Simulation summary

crystal	space group	case	method	remark	result
Zn2MgCdO4	#38	-	DFT (PBEsol)	doubtful	average electronic part of the relative permittivity 5.314; directionally averaged long-wavelength refractive index 2.305
alpha-Ga2O3	-	(0001) slab, film thickness 4.5 Å	r2SCAN meta-GGA	-	specific surface energy 1.34 J m-2
LaRbO2	#166	-	HSE06@PBE	-	computed maximum bandgap in the neighbourhood of the Fermi energy 5.000 eV; computed HOMO-LUMO energy gap ΔEHL 5.000 eV
zinc-blende BP	F-43m	neutral B vacancy, 54-atom cell	DFT (PBEsol)	doubtful	total spin magnetic moment of the cell 0.183 Bohr magnetons; max. atomic spin moment ms 0.014 Bohr magnetons